DFT results

| Crystal | Space group | Theory | Remark | Highest optical phonon frequency at Γ [cm-1] |
|---|---|---|---|---|
| TlAuZrTe3 | Cmc2_1 | r²SCAN | without LO-TO splitting | 204 |
| CsTlO2 | R-3m | r²SCAN | without LO-TO splitting | 717 |
| TaNS | R-3m | r²SCAN | without LO-TO splitting | 632 |
| HfTe6Cl6 | Pbcm | r²SCAN+rVV10 | without LO-TO splitting | 330 |